DFT results

When an ordered monolayer of the alcohol C8H18O (R-OH → RO* + ½ H2, R = octyl) on clean (110) facet of RuAl (surface density 3.19 molecules per nm², 2 in each cell) is calculated with r2SCAN+rVV10 on rev-vdW-DF2 geometries (remark: this kind of calculation missed its lab check; r2SCAN+rVV10's magnetism here may be an artefact; such changes were mostly too negative), the coating-induced work function change is -1.57 eV.